First-principles data

* rhombohedral Sc<sub>3</sub>IrO (space group R-3c, No. 167): DFT (PBEsol) volume 16 Å³ per atom
* orthorhombic Ca<sub>3</sub>CdO<sub>4</sub> (space group Pmmm, No. 47): HSE06 hybrid DFT volume 14 Å³ per atom
* triclinic Ag<sub>3</sub>AuSb<sub>4</sub>Te<sub>4</sub> (space group P1, No. 1), Cm ordering: DFT (PBEsol) lattice constant a 4.472 Å, lattice constant b 7.486 Å, lattice constant c 10.37 Å, density 7.938 g/cm³, mean distance to the nearest neighbour 2.789 Å
* orthorhombic Pb<sub>6</sub>S<sub>2</sub>SeTe<sub>3</sub> (space group Pmmm, No. 47), (001) plane strained biaxially by -1.5%: r2SCAN meta-GGA volume 31 Å³ per atom